We ran HSE06@PBE on hexagonal LaYH6O6 (P-6, hexagonal) (biaxially strained by +1.2% in the (0001) plane) and found that its calculated smallest direct gap is 5.475 eV.